Calculated properties

DFT (PBE) run on δ-MoN (space group P63mc) finished: lattice constant a = 5.745 Å, lattice constant c = 5.672 Å, mass per unit volume = 9.009 g/cm³, nearest-neighbor distance averaged over all atoms = 2.150 Å, shortest bond length from Mo to its first coordination sphere = 2.136 Å, longest center-to-vertex distance in the Mo coordination polyhedron = 2.228 Å [measured: a = 5.725, c = 5.608 Å (hexagonal, superstructure cell with doubled axes); MoN (hexagonal): density 9.18 g/cm³ (theoretical density)]